{"compound": "Ba2Pd3AuIn4", "space_group": "C222", "method": "PBEsol", "unit-cell parameter a [Å]": 6.816, "cell parameter along the b axis [Å]": 6.866, "lattice parameter c [Å]": 10.43}
{"compound": "Hf3NbAl2C2", "space_group": "P3m1", "system": "neutral Hf vacancy (site 3 of 3), 32-atom cell", "method": "r²SCAN", "DOS within ~0.4 eV of E_F [states/eV per atom]": 0.469}
{"compound": "Rb2CoSe2", "space_group": "Ibam", "system": "neutral native Co interstitial (Co_i), cell size N_atoms = 30", "method": "r²SCAN", "remark": "not the ground state", "maximum displacement of a host atom from its unrelaxed position [Å]": 1.068}
{"compound": "(110) Y8IrZn2 surface", "space_group": "C2/m", "system": "9.6 Å slab", "method": "HSE06", "DOS within ~0.2 eV of E_F [states/eV per atom]": 0.817}
{"compound": "Ti4P5", "space_group": "I4/m", "method": "rVV10", "E_form [eV per atom]": -0.87}
{"compound": "(100) Sr3In2Sn2 surface", "space_group": "Immm", "system": "11.4 Å slab", "method": "r²SCAN", "surface formation energy [J m-2]": 0.80}
{"compound": "Ca2MgAu3Al4", "space_group": "P-4m2", "method": "v2-sregTM", "DOS within ~0.4 eV of E_F [states/eV per atom]": 0.488}
{"compound": "Hf2ZrC2N", "space_group": "P-3m1", "system": "(10-10) surface, 8.4 Å film", "method": "r²SCAN", "DOS within ~0.2 eV of E_F [states/eV per atom]": 0.543}
{"compound": "TlInSe", "system": "(100)-oriented film, approximately 11 Å thick, indexed in the unit cell of the ordered structure", "method": "r²SCAN", "ionization energy [eV]": 3.62}
{"compound": "(110) Ti5WMn4 surface", "space_group": "P4/mmm", "system": "6.3 Å slab", "method": "PBEsol", "mean nearest-neighbour (NN) spacing [Å]": 2.520, "slab thickness between the outermost nuclei [Å]": 4.336, "minimum interatomic distance [Å]": 2.447}
{"compound": "Ti3GeO8", "space_group": "P-4m2", "system": "Ta substituting for Ti (site 1 of 2), 1 in 12", "method": "SevenNet-0 (machine-learned potential)", "substitutional energy [eV]": 0.36}
{"compound": "(100) Cs2GeF2Cl4 surface", "space_group": "I4/mmm", "system": "3.5 Å slab", "method": "HSEsol+SOC", "calculated E_g [eV]": 5.06}
{"compound": "rock-salt lanthanum arsenide", "space_group": "Fm-3m", "method": "r2SCAN+SOC", "calculated E_g [eV]": 0.00}
{"compound": "Hf4NbC4", "space_group": "I4/m", "system": "substitutional vanadium on the Nb site, 1 out of 4", "method": "MACE-MPA-0 (machine-learned potential)", "substitutional energy [eV]": 0.45}
{"compound": "La7Rh3", "space_group": "P63mc", "system": "substitutional Co on the Rh site (Co_Rh), 1 out of 12", "method": "PBEsol", "substitutional energy [eV]": 1.30}
{"compound": "KGeTaS5", "space_group": "P-1", "system": "substitutional Mo on the Ta site (Mo_Ta), 1 out of 6", "method": "DD-r2SCANH", "calculated gap between the highest occupied and lowest unoccupied levels [eV]": 1.338, "total spin magnetic moment of the cell [Bohr magnetons]": 1, "maximum local spin moment [Bohr magnetons]": 0.742}
{"compound": "TiPtSO3", "space_group": "Cm", "method": "r²SCAN", "crystallographic density D_x [g/cc]": 7.087, "mean nearest-neighbour (NN) spacing [Å]": 1.990, "unit-cell parameter a [Å]": 9.749, "cell parameter along the b axis [Å]": 6.436, "lattice parameter c [Å]": 6.182, "angle between the a and c axes of the conventional cell [°]": 128.7}
{"compound": "tin disulfide", "space_group": "R-3m", "system": "substitutional Sc on the Sn site (Sc_Sn) (site 2 of 2), 1 out of 12", "method": "r2SCAN+D3(BJ)", "remark": "doubtful: the moment doesn't fit the electron count, so bands are partly filled on this k-mesh", "total spin magnetic moment of the cell [Bohr magnetons]": 0.858, "maximum local spin moment [Bohr magnetons]": 0.097}
{"compound": "(100) Mo2CoB2 surface", "space_group": "Immm", "system": "6.3 Å slab", "method": "r2SCAN+rVV10", "surface formation energy [J m-2]": 4.40}
{"compound": "Sr2ScPd7P3", "space_group": "I-4m2", "system": "neutral vacancy on the P sublattice (V_P) (4-fold site), cell size N_atoms = 26", "method": "r²SCAN", "DOS within ~0.4 eV of E_F [states/eV per atom]": 0.407}
{"compound": "(110) CaGaI3 surface", "space_group": "C2/m", "system": "6.5 Å slab", "method": "TASK", "CBM depth below vacuum [eV]": 2.07}
{"compound": "HP-clinoenstatite magnesium metasilicate", "system": "substitutional Ag on the Si site (Ag_Si), 1 out of 8", "method": "r2SCAN+rVV10", "remark": "doubtful: it includes the strain energy of another functional's geometry", "substitutional energy [eV]": 11.89}
{"compound": "(100) CoPdSi surface", "space_group": "P4/nmm", "system": "7.0 Å slab", "method": "PBEsol", "surface formation energy [J m-2]": 2.25}
{"compound": "LaZnAl2Si", "space_group": "I4mm", "system": "neutral Si antisite on the Zn site (Si_Zn), 25-atom cell, chemical potentials of the pure elements", "method": "WC", "remark": "doubtful: it includes the strain energy of another functional's geometry", "ΔE_f [eV]": 0.11}
{"compound": "(11-20) LuCuO2 surface", "space_group": "R-3m", "system": "3.4 Å slab", "method": "HSE06", "ionization energy [eV]": 5.71}
{"compound": "chalcopyrite cadmium tin arsenide", "system": "substitutional Mn on the Cd site (Mn_Cd), 1 out of 8", "method": "HSEsol", "calculated gap between the highest occupied and lowest unoccupied levels [eV]": 0.111, "total spin magnetic moment of the cell [Bohr magnetons]": 5, "maximum local spin moment [Bohr magnetons]": 4.472}
{"compound": "Cu2HfP2", "space_group": "P-3m1", "method": "r²SCAN", "DOS within ~0.2 eV of E_F [states/eV per atom]": 0.107}
{"compound": "Al2Si2SO5", "space_group": "Cm", "method": "LDA", "volume [Å³ per atom]": 11.6}
{"compound": "Co2SiGe", "space_group": "Cm", "method": "PBEsol", "E_form [eV per atom]": -0.43}
{"compound": "InAl5P3As3", "space_group": "P3m1", "system": "substitutional Sn on the Al site (Sn_Al) (site 4 of 5), 20% Sn doping", "method": "MS2", "DOS within ~0.4 eV of E_F [states/eV per atom]": 0.267}
{"compound": "(111) L12 ZrPt3 surface", "space_group": "Pm-3m", "system": "4.6 Å slab", "method": "PET-MAD-S 1.6 (machine-learned potential)", "surface formation energy [J m-2]": 1.79}
{"compound": "(111) Sc6Ga2N surface", "space_group": "Fm-3m", "system": "5.0 Å slab", "method": "HSEsol", "remark": "doubtful: it includes the strain energy of another functional's geometry", "surface formation energy [J m-2]": 1.44}